Task: estimate the PBE0-D3(BJ)//ωB97X-D3(BJ) result for the gas-phase dissociation Zr(NH2)(NMe2) → Zr(NMe2) + NH2 (remark: not checked against measurements; a ground state's spin is unsure).
Answer: bond dissociation energy at 0 K 4.33 eV

Q: What does r2SCAN+rVV10 give for the reaction Hf* + 4 F* + 4 HCl(g) → Hf vacancy + HfCl4(g) + 4 HF(g) at a top Hf atom (originally bonded to 5 F and 1 O) on amorphous HfO2 with 6.7 F per nm² (1.19 nm² cell) (remark: this method missed its lab check on which materials etch; one patch of a glass that a learned potential made; the surface is metastable, as it has a lower form)?
A: The overall reaction energy per removed atom is 5.08 eV.

Q: What does transition-state theory on optB88-vdW//r2SCAN+rVV10 give for the reaction O-H* + AlCl3 → O-AlCl2* + HCl at a full inhibitor layer of (dimethylamino)trimethylsilane (bound by SiMe3(NMe2) + H* → SiC3H9* + C2H7N; 2.8 per nm²), less one molecule per cell, on amorphous SiO2 film surface with an areal OH density of 4.1/nm² (surface cell area 1.45 nm², p = 10 Pa) (remark: not checked against measurements; one patch of a glass that a learned potential made; the slab has a lower form; with estimated vibrations)?
A: The Arrhenius E_a of the reaction from the adsorbed state at 250 °C is 0.64 eV, the log10 of the rate constant from the adsorbed state in s⁻¹ at 250 °C is 6.9, the lg(k_rev/s⁻¹), T = 250 °C is 7.4, the −k_B d ln k_des/d(1/T) of the gaseous product at 250 °C is 0.38 eV, the log10(k_des/s⁻¹) of the gaseous product at 250 °C is 12.0 and the log10 of the fraction of impinging molecules that react at 250 °C is 0.0.

Q: What does transition-state theory with Eckart tunneling on ωB97M-V//ωB97X-D3(BJ) give for the gas-phase abstraction Ru(CH2CHCHCH2)(PhEt) + CH3 → Ru(cyclo[C(CH2CH2)CHCHCHCHCH])(CH2CHCHCH2) + CH4 (PhEt: ethylbenzene) (remark: not checked against measurements)?
A: The log10(k_∞/cm³ molecule⁻¹ s⁻¹) at 100 °C is -20.6, the log10(k_∞/cm³ molecule⁻¹ s⁻¹) at 200 °C is -19.4, the log10(k_∞/cm³ molecule⁻¹ s⁻¹) at 300 °C is -18.4 and the log10(k_∞/cm³ molecule⁻¹ s⁻¹) at 400 °C is -17.7.

Task: estimate the CCSD(T)//ωB97X-D3(BJ) result for the gas-phase dissociative ionization e⁻ + ZnMe2(PH3) → ZnMe(PH3)⁺ + CH3 + 2 e⁻ (remark: not checked against measurements).
Answer: 0 K thermochemical threshold energy 8.48 eV

Q: What does DLPNO-CCSD(T)/CBS//B3LYP-D4 plus ωB97M-V/SMD solvation give for Si–Si bond breaking by F⁻ attack on SiH2(OH)-Si(OH)3 in water (cluster model for Si) (3 added explicit waters, c(etchant) = 1 mol/L, along the associative path) (remark: this method missed its lab check)?
A: The Gibbs energy of activation at 25 °C taken as the largest increase from the reactants or any preceding minimum is 78.0 kJ mol⁻¹ and the log10(k_Eyring/s⁻¹) per bond at 25 °C with 1 mol/L etchant is -0.9.

Task: estimate the HSE06 result for a Ti-on-Si substitution in β-silicon nitride (charge -1, spin 1/2, about Cs symmetry, nucleus: Si with 4 N at 1.67 to 1.74 Å, 2.99 Å from the atom with the most spin, mean of 2 alike) (remark: the isotropic part lacks core polarization).
Answer: ²⁹Si HFC A_xx (principal value of smallest magnitude) -28.9 MHz, middle principal silicon-29 HFC value by magnitude -29.3 MHz and ²⁹Si principal hyperfine coupling constant of largest magnitude -34.3 MHz

Q: What does rev-vdW-DF2 give for the band of the torsion of OH bonded to Mo (mixed with the bend of OH bonded to two Al; one mode per cell) at the reacting site after the step O-MoF5* + H2O → O-MoF4(OH)* + HF (earlier: MoF6 binds at O-H and loses F as HF) on hydroxyl-terminated α-Al2O3(0001) (15.3 μ-OH/nm²) (lateral cell size 1.4 nm²) (remark: such values missed their lab check in r2SCAN+rVV10; the product may have lower forms; less sure, as it couples to atoms that were held)?
A: The harmonic frequency is 534 cm-1.

Q: What does r2SCAN+rVV10 give for Ag adatom on free-standing single-layer hexagonal BN with an SW defect (at the first-order saddle point of the penetration path) (remark: the atom heals the defect)?
A: The height above the mid-plane of the sheet is 1.83 Å, the atoms-in-molecules (AIM) charge on Ag is 0.69 e, the μ_Ag (Hirshfeld) is 0.14 Bohr magnetons, the net spin magnetization is 1 Bohr magnetons, the shortest Ag–N distance d_min is 2.18 Å and the shortest Ag–B distance d_min is 2.40 Å.

Task: estimate the a mean-field microkinetic model on RPBE//rev-vdW-DF2 (worse than guessing on published processes) result for two-step thermal ALD of IrSi on the Si termination of IrSi(011) (axis convention b < a < c) with the (C5H5)Ir(CO)2 half-cycle followed by the Si3H8 half-cycle (doses: 10 Pa for 2 s then 100 Pa for 10 s, with 5 s purges) (remark: this model missed its lab check; growth from the precursor alone may be false; the precursor already loosens a ligand as it lands; the model has no sink for the precursor's carbon, so any that stays limits growth; no growth of IrSi; that may be false, as this functional puts deposition too far uphill).
Answer: net GPC (Ir, 200 °C) 0.00 atoms/nm² and net GPC (Si, 200 °C) 0.00 atoms/nm²

Task: estimate the r2SCAN+rVV10 result for Pt(MeCp)Me3 adsorbed on fluorinated β-Ga2O3(010), with 2.9 terminal F and 8.7 bridging F per nm² (coverage 0.73 per nm², intact) (remark: the surface is metastable, as it has a lower form; a bond of the surface opens).
Answer: shortest adsorbate–surface C–Ga distance 2.08 Å, largest Pt-C bond length change upon adsorption 0.142 Å, largest change in C-C bond length on adsorption 0.069 Å and largest C-H bond length change upon adsorption 0.023 Å

Task: estimate the TASK result for C on O's site with added F near the interface of amorphous Al2O3 on amorphous InGaZnO4 (1.2 Å into the amorphous InGaZnO4 from interface 1) (remark: one site in one model; shallow levels aren't counted; a nearby site is lower; a lower state of another sort isn't counted; includes a wider rearrangement of the stack).
Answer: thermodynamically stable charge state for all Fermi levels in the gap of amorphous InGaZnO4 3 e

Q: What does r2SCAN give for C-doped Σ5 (001) twist grain boundary in bcc Mo (one solute per 0.99 nm² of boundary area) (remark: only its sign was checked against measurements)?
A: The Rice-Wang change in work of separation per solute atom, solute at its most stable site on either fracture surface (negative if embrittling) is 0.21 eV and the solute-induced change in work of separation, with the solute at its most stable site on either fracture surface is 0.03 J m⁻².

Q: What does r2SCAN give for amorphous Ru50Ta50 with one added Ta atom (atom relaxed after insertion at the largest voids, unweighted mean over sites) (remark: a learned potential made the glass)?
A: The atoms-in-molecules (AIM) charge on Ta in its relaxed site is 0.71 e, the Bader atomic volume of Ta in the relaxed resting position is 14.8 Å^3, the local magnetic moment of Ta in the relaxed position is 0.0 Bohr magnetons and the minimum interatomic distance to Ta at its resting site is 2.50 Å.

Task: estimate the PBE0-D3(BJ)//ωB97X-D3(BJ) result for the oxidative addition reaction Ir(CH2CHCH2)(CO)3 + NH3 → IrH(CH2CHCH2)(NH2)(CO)3 in the gas phase (remark: the same calculation in ωB97M-V missed its lab check on activation energies).
Answer: ΔH‡(298 K) relative to separated reactants on the singlet surface 181.9 kJ mol⁻¹

Task: estimate the PBEsol result for t-Hf0.5Zr0.5O2:Gd (P42/nmc) with 6.25% Gd on the cation sublattice and 1.56% charge-compensating V_O on the O sublattice (in-plane lattice fixed to the polar phase's (001) plane at -3% biaxial strain, most stable orientation of this phase, one Hf15Zr15Gd2O63 special quasirandom structure) (remark: not checked against measurements).
Answer: one third of the trace of the optical dielectric tensor 5.33

Q: What does transition-state theory on HSE06-D3(BJ)//r2SCAN+rVV10 give for the reaction SiCl4(g) + H* → SiCl3* + HCl(g) (exchange with a surface group; the two bonds swap partners) at a surface Si atom at a step's edge on Si(001)-(2×1)-H surface with SB steps (unrebonded) (4.73 nm² slab cell) (remark: not checked against measurements)?
A: The log10 r (r in s⁻¹ per free site), from the gas phase at 1 Torr and 400 °C is -13.5, the log10 r (r in s⁻¹ per free site), from the gas phase at 1 Torr and 600 °C is -9.8, the log10 r (r in s⁻¹ per free site), from the gas phase at 1 Torr and 800 °C is -7.5, the log10 r (r in s⁻¹ per free site), from the gas phase at 1 Torr and 1000 °C is -5.8, the log10(k/s⁻¹) from the adsorbed state at 400 °C is -5.6 and the log10(k/s⁻¹) from the adsorbed state at 600 °C is -1.4.

Task: estimate the PBEsol on r2SCAN+rVV10 geometries result for a tetragonal P4mm KNbO3(001) ferroelectric capacitor with Al(001) electrodes under short-circuit boundary conditions (16 cation planes thick, ending in NbO2 below and KO above, fcc Al strained to fit the film, abrupt single-domain model) (remark: not checked against measurements; an electrode reconstructed; sensitive to the k-mesh; carriers spilled into the film in r2SCAN+rVV10, so barriers and fields reflect a pinned band edge, not the interface).
Answer: difference in average electron barrier height of the two interfaces (polarization up minus down) -0.13 eV

Task: estimate the HSE06 on r2SCAN geometries result for an O atom (bonded to 4 In; 3.92 Å from the defect) at interstitial H (charge -1; as a hydroxyl; nearest metals In at 2.7 Å, In at 2.7 Å, In at 2.8 Å, In at 3.0 Å and In at 3.1 Å) in amorphous In2O3 (remark: such values missed their lab check; a learned potential made the glass; it may ionize in a larger cell; metals trap two of the electrons, and in HSE06 such forms are almost never as stable as charge +1).
Answer: C_Q(¹⁷O) 2.67 MHz

Task: estimate the r2SCAN on r2SCAN+rVV10 geometries result for an O atom (bonded to H and C, and to Rh of the surface; donating an H bond to O) of intact adsorbed hexafluoroacetylacetone (enol) on clean Rh(111) (surface coverage 1.01 nm⁻²).
Answer: ground-state partial charge on O from Bader analysis -1.17 e, Bader charge of O with the core hole (hole charge included) -0.77 e and Bader electrons gained by the adsorbate upon core-hole creation (overestimates the charge transfer) 0.67

Q: What does PBE0-D3(BJ)//ωB97X-D3(BJ) give for the gas-phase oxygen transfer Ru(dmbd)(CO)2 + N2O → RuO(dmbd)(CO)2 + N2 (dmbd: 2,3-dimethylbutadiene) (remark: the same calculation in ωB97M-V missed its lab check on transition metals' reaction enthalpies)?
A: The enthalpy change of the reaction at 298 K is -67.4 kJ mol⁻¹.

Q: What does ωB97M(2)//PBE0-D3(BJ) give for the gas-phase reaction BCl3(OH2) → BCl3 + H2O (remark: this method missed its lab check)?
A: The bond dissociation enthalpy at 298 K is 22.9 kJ mol⁻¹.

Q: What does LDA give for non-polar orthorhombic (Pbcn) HfO2 with Ta on 3.12% of the cation sites and N on 1.56% of the anion sites (stress-free, one quasi-random Hf31TaO63N cell) (remark: not checked against measurements)?
A: The smallest of the three pseudocubic lattice parameters is 4.878 Å, the intermediate pseudo-cubic cell parameter is 5.144 Å and the maximum pseudocubic lattice parameter is 5.646 Å.

Q: What does r2SCAN on r2SCAN+rVV10 geometries give for an O atom (bonded to Ru, and to Ga of the surface) of intact adsorbed RuO4 on bare a-InGaZnO4 surface (surface coverage 0.86 nm⁻²) (remark: one small patch, and a learned potential made the glass; less sure, as electrons probably drifted into a level that the hole pulls down)?
A: The Bader charge of O with the core hole (hole charge included) is -0.55 e and the Bader electrons gained by the adsorbate upon core-hole creation (overestimates the charge transfer) is 0.63.